Calculated properties

According to DFT-PBEsol, VSe in P6_3/mmc (+2.4% (10-10) biaxial strain, out-of-plane dimension fixed) (remark: not the ground state) has a magnetization M of 1.11 Bohr magnetons per atom. According to DFT-HSE06, Pt4NiAl2Co3 in Amm2 has a magnetization M of 0.74 Bohr magnetons per atom. At the r2SCAN+SOC level, O in P4_2/mnm shows a magnetization M of 1.00 Bohr magnetons per atom. At the DFT-r2SCAN level, UFeGa5 in P4/mmm (uniaxial strain ∥ [110]: +1%) (remark: doubtful) shows a magnetization M of 0.16 Bohr magnetons per atom. According to DFT-PBEsol, Ba2MnCrO6 in Fm-3m (at 10 gigapascals) has a magnetization M of 0.44 Bohr magnetons per atom. At the HISS level, Fe4CoPd3 in P4/mmm shows a magnetization M of 2.01 Bohr magnetons per atom. According to DFT-r2SCAN, BaLuCuFeO5 in P4mm (uniaxial strain ∥ [110]: +1.5%) (remark: not the ground state) has a magnetization M of 0.54 Bohr magnetons per atom. According to WC, fcc Co (uniaxial [001] strain of -3%, laterally clamped) has a magnetization M of 1.58 Bohr magnetons per atom. Experimentally, unstrained Co (fcc, Fm-3m) has a saturation moment per atom of 1.7 μB (approximate value). According to DFT (LDA), FePdB2 in Imma (spins ferromagnetic) has a magnetization M of 0.18 Bohr magnetons per atom. According to DFT-PBEsol, ScFe2Ga4 in I4/mmm (at 8 gigapascals) has a magnetization M of 0.45 Bohr magnetons per atom. At the DD-RSH-CAM level, C6H6Cl6FeO9Ru2 in P-1 (at 0.5 gigapascals) shows a magnetization M of 0.13 Bohr magnetons per atom. At the DFT-r2SCAN level, NiFeCo6 in Cmmm shows a magnetization M of 1.82 Bohr magnetons per atom. At the DFT-PBEsol level, Sc5MnPd4 in P4/mmm (ferromagnetic order) shows a magnetization M of 0.09 Bohr magnetons per atom. At the DFT-HSE06 level, Ni7Ge in P-6m2 ((0001) in-plane biaxial strain of +3.6%) (remark: doubtful: the cell isn't fully relaxed) shows a magnetization M of 0.72 Bohr magnetons per atom. According to mBEEF, MgSc2Co in P4/mmm has a magnetization M of 0.26 Bohr magnetons per atom. According to DFT-HSE06, BeMn3Te4 in P-4m2 (lattice parameters set to BeZn3Te4 values) has a magnetization M of 1.87 Bohr magnetons per atom. At the SCAN+rVV10 level, Ta3FeCo7Sn in R3m (at 6 gigapascals) shows a magnetization M of 0.79 Bohr magnetons per atom. At the DFT-PBEsol level, CoNi2 in C2/m (uniaxial strain ∥ [010]: -1%) shows a magnetization M of 0.96 Bohr magnetons per atom. According to DFT-r2SCAN, MgCuZn2O4 in I-42m (at 2 GPa) has a magnetization M of 0.12 Bohr magnetons per atom. At the DFT-PBEsol level, CoPtCu5 in R3m (+2.4% biaxial strain in the (0001) plane) shows a magnetization M of 0.22 Bohr magnetons per atom. At the DFT-r2SCAN level, Ag4Co in Ibam shows a magnetization M of 0.37 Bohr magnetons per atom. According to HISS, CuMn2IO6 in R3 has a magnetization M of 0.80 Bohr magnetons per atom. At the DFT-r2SCAN level, Co2Pt3 in C2/m shows a magnetization M of 1.02 Bohr magnetons per atom. At the DFT-HSE06 level, SmSnO in P4/nmm (lattice parameters set to LuSnO values) shows a magnetization M of 1.68 Bohr magnetons per atom. According to DFT-r2SCAN, Hf2Ti2Mn3Ir in Pmmm (+1.6% (100) biaxial strain, out-of-plane dimension fixed) (remark: doubtful) has a magnetization M of 0.19 Bohr magnetons per atom. At the WC level, MnCo in Pm-3m shows a magnetization M of 1.99 Bohr magnetons per atom. At the DFT-HSE06 level, CrSCl in P3m1 (at 4 gigapascals) shows a magnetization M of 1.00 Bohr magnetons per atom. According to DFT-r2SCAN, Y3MnAl3Ga2 in P-62m (on the lattice of Y3MnAl3Si2) has a magnetization M of 0.31 Bohr magnetons per atom. According to DFT-HSE06, VCuTe2 in P21/m (spins parallel) has a magnetization M of 0.52 Bohr magnetons per atom. At the DFT-r2SCAN level, CoAg4Al3 in R3m (AFM, alternating (0001) planes) shows a magnetization M of 0.00 Bohr magnetons per atom. According to N12-SX, Mg3FeO4 in Cmmm (remark: not the ground state) has a magnetization M of 0.00 Bohr magnetons per atom. According to DFT-r2SCAN, GdSH in P4/nmm (at 6 gigapascals) has a magnetization M of 2.33 Bohr magnetons per atom.